crystal & system & functional & remark & formation energy [eV per atom] \\
\hline
tetragonal FeTe & two-dimensional crystal, 1L & MACE-MPA-0 (machine-learned potential) & doubtful: it includes the strain energy of another functional's geometry & -0.06 \\